At the PW91 level, a (001) slab of NiCu2 in No. 139 (21.1 Å film) shows a work function of 4.48 eV. At the rVV10 level, a two-dimensional crystal of GeSb2Se2Te2 in No. 160 (2 layers) (remark: doubtful) shows a work function of 5.96 eV. According to DFT (PBEsol), a (001) slab of TiCu2 in No. 63 (4.4 Å film) has a work function of 4.57 eV. At the DFT (PBEsol) level, the (110) surface of δ-TiH2 in Fm-3m (6.2 Å film) shows a work function of 3.21 eV. At the DFT (PBEsol) level, a (001) slab of IrCo in No. 12 (4.3 Å film) shows a work function of 5.38 eV. At the r2SCAN meta-GGA level, a (100) slab of Ti2NiSn in No. 40 (6.8 Å film) shows a work function of 4.19 eV. At the DFT (PBE) level, a (100) slab of ZrPtGe2 in No. 31 (8.2 Å film) shows a work function of 4.09 eV. At the DFT (PBEsol) level, a (10-10) slab of sederholmite (nickel(II) selenide) (12.7 Å film) shows a work function of 5.08 eV. According to DFT (PBEsol), the (001) surface of Ni3Al4 in C2/m (4.5 Å film) has a work function of 4.51 eV. At the DFT (PBE) level, a (11-20) slab of CuAl7 in No. 166 (7.1 Å film) shows a work function of 4.03 eV. Experiment gives PtSi (Pnma) a work function of 5.4 eV (300 K). At the DFT (PBEsol) level, a (010) slab of orthorhombic platinum silicide in No. 62 (5.4 Å film) shows a work function of 4.88 eV. According to PBE+D3(BJ), a sheet of CuC2N2S2 in P-1 (1 layer) (remark: not the ground state; doubtful: the run may have ended in a false, metastable or unconverged electronic or spin state) has a work function of 5.72 eV.